Si vacancy with 3 added H atoms near the Si2N2O/Si(001) interface, 3.5 Å into the Si from interface 1 / r2SCAN meta-GGA (remark: one site in one model; a broken-symmetry spin state; an unsure charge correction; not checked against measurements) / binding energy (positive if bound) relative to 3 separate atoms of interstitial H 8.4 Å into the Si (Fermi level at the VBM of Si) 6.91 eV / binding energy (positive if bound) relative to 3 separate atoms of interstitial H 8.4 Å into the Si (Fermi level at mid-gap of Si) 7.66 eV